First-principles data

r2SCAN meta-GGA predicts that K4HfTi3S8 (space group R-3m) has a near-Fermi-level density of states (DOS, window half-width ≈ 0.4 eV) of 0.609 states/eV per atom and an energy of mixing ΔE_mix (reference states: KHfS2 and KTiS2, both in space group R-3m) of -9.126 meV per atom.
BEEF-vdW gives ScHfMo4 (space group F-43m) a near-Fermi-level density of states (DOS, window half-width ≈ 0.4 eV) of 0.854 states/eV per atom.
DFT-LDA predicts that the point defect Bi_Pd in PdNiGe (space group P4/nmm) (1 in 8) has a near-Fermi-level density of states (DOS, window half-width ≈ 0.4 eV) of 0.409 states/eV per atom.
HSE06 hybrid DFT predicts that the point defect Na_Zr in Zr2Ti2VN5 (space group R-3m) (1 in 8) (remark: doubtful: the cells may differ in a second way, such as a distortion that only some of them made, so their differences needn't come from the stated change) has a near-Fermi-level density of states (DOS, window half-width ≈ 0.4 eV) of 0.291 states/eV per atom.
r2SCAN meta-GGA gives Au substituting for Ni (site 2 of 4) in MnFe6Ni7 (space group P4/mmm) (7.14% Au) a near-Fermi-level density of states (DOS, window half-width ≈ 0.4 eV) of 0.566 states/eV per atom, a spin polarization near EF of -47.79 %, a total magnetic moment per cell of 49.29 Bohr magnetons and a maximum local spin moment of 3.462 Bohr magnetons.
r²SCAN+D3(BJ) gives HfTi2TaS2Te5Se (space group Pm) a near-Fermi-level density of states (DOS, window half-width ≈ 0.4 eV) of 0.443 states/eV per atom and an energy of mixing ΔE_mix (reference states: Hf3TaS2Te5Se and Ti3TaS2Te5Se, both in space group Pm) of -11.73 meV per atom.
DFT (PBEsol) predicts that the point defect Bi_Sb (site 1 of 4) in Al6NAsSb4 (space group C2) (1 in 16) has a near-Fermi-level density of states (DOS, window half-width ≈ 0.4 eV) of 0.191 states/eV per atom.
vdW-DF-C09 predicts that the point defect Fe_Co (site 8 of 8) in Ir3Rh5Co8 (space group P3m1) (12.5% Fe) has a near-Fermi-level density of states (DOS, window half-width ≈ 0.4 eV) of 1.254 states/eV per atom, a spin polarization near EF of -17.05 %, a total magnetic moment per cell of 15.14 Bohr magnetons and a maximum local spin moment of 2.590 Bohr magnetons.
DFT (PBEsol) gives a neutral Hf interstitial in La2HfRh4Ge3 (space group P-4m2) (30-atom cell) a near-Fermi-level density of states (DOS, window half-width ≈ 0.4 eV) of 0.576 states/eV per atom.
DFT (PBEsol) predicts that the point defect V_Eu⁰ (next to 3 Cu, 6 P and 3 Zn) in Eu3Cu2Zn2P4 (space group P-3m1) (33-atom cell) has a near-Fermi-level density of states (DOS, window half-width ≈ 0.4 eV) of 1.817 states/eV per atom, a spin polarization near EF of 96.94 %, a total magnetic moment per cell of 54.16 Bohr magnetons and a maximum local spin moment of 6.679 Bohr magnetons.
r²SCAN+rVV10 predicts that the point defect Cl_Ni (site 2 of 2) in La4Ni3O8 (space group I4/mmm) (1 in 6) has a near-Fermi-level density of states (DOS, window half-width ≈ 0.4 eV) of 0.200 states/eV per atom, a spin polarization near EF of -45.26 %, a total magnetic moment per cell of 3.499 Bohr magnetons and a maximum local spin moment of 1.447 Bohr magnetons.
SG4 predicts that Pd2AuZn (space group P4/mmm) has a near-Fermi-level density of states (DOS, window half-width ≈ 0.4 eV) of 0.290 states/eV per atom.
DFT (PBEsol) gives Mn5Fe (space group P-6m2) a near-Fermi-level density of states (DOS, window half-width ≈ 0.4 eV) of 1.096 states/eV per atom and a ΔH_mix from the P6/mmm end members Fe and Mn of -21.37 meV per atom.
HSE06 hybrid DFT predicts that the point defect V_As⁰ (next to 3 Rh and 6 Zr) in ZrRhAs (space group P31m) (27-atom cell) (remark: doubtful: the average over energy may be far from the value at the Fermi level itself, and can even change the other way) has a near-Fermi-level density of states (DOS, window half-width ≈ 0.4 eV) of 0.425 states/eV per atom.
optB86b-vdW gives Pt5NiAl9 (space group P3m1) a near-Fermi-level density of states (DOS, window half-width ≈ 0.4 eV) of 0.206 states/eV per atom.
DFT-LDA predicts that the point defect Te_Ti⁰ in TiTe2 (space group R-3m) (36-atom cell) has a near-Fermi-level density of states (DOS, window half-width ≈ 0.4 eV) of 0.530 states/eV per atom.
DFT (PBEsol) predicts that HfRuGa5 (space group P4/mmm) has a near-Fermi-level density of states (DOS, window half-width ≈ 0.4 eV) of 0.364 states/eV per atom.
DFT (PBEsol) gives As substituting for Ge (4-fold site) in La2Ni4AgGe3 (space group C222) (1 in 9) a near-Fermi-level density of states (DOS, window half-width ≈ 0.4 eV) of 0.682 states/eV per atom.
OFR2 gives the point defect O_i⁰ in V3Pd2 (space group I4/mmm) (25-atom cell) a near-Fermi-level density of states (DOS, window half-width ≈ 0.4 eV) of 0.859 states/eV per atom.
HSE06 hybrid DFT gives the point defect Ag_Cu in Sc5Fe2Cu (space group Fmmm) (1 in 4) a near-Fermi-level density of states (DOS, window half-width ≈ 0.4 eV) of 0.640 states/eV per atom.
DFT-LDA predicts that the point defect In_Ga in Mg2Ga2Al3 (space group C2/m) (1 in 8) has a near-Fermi-level density of states (DOS, window half-width ≈ 0.4 eV) of 0.318 states/eV per atom.
MN15-L predicts that Pb substituting for Pd (next to 10 Pd and 4 Te) in Pd13Te3 (space group Fd-3m) (1 in 26) has a near-Fermi-level density of states (DOS, window half-width ≈ 0.4 eV) of 0.536 states/eV per atom.
r2SCAN meta-GGA predicts that the point defect V_Nb⁰ in Mg4NbPd5 (space group P4/mmm) (40-atom cell) has a near-Fermi-level density of states (DOS, window half-width ≈ 0.4 eV) of 0.386 states/eV per atom.
optB88-vdW gives the point defect Sn_Al in Ti3Ir2NiAl3 (space group P-62m) (1 in 9) a near-Fermi-level density of states (DOS, window half-width ≈ 0.4 eV) of 0.460 states/eV per atom.